First-principles data

amorphous InGaZnO4 of low density (5.24 g/cm³), Ga atom (bonded to 4 O; 3.78 Å from the defect) at interstitial H (charge +1; as a hydroxyl; nearest metals In at 2.6 Å, Zn at 2.7 Å, Zn at 2.7 Å, Zn at 2.7 Å and Ga at 3.3 Å) | r²SCAN (remark: such values missed their lab check; a learned potential made the glass) | gallium-71 quadrupolar coupling C_Q: 13.5 MHz | ηQ: 0.47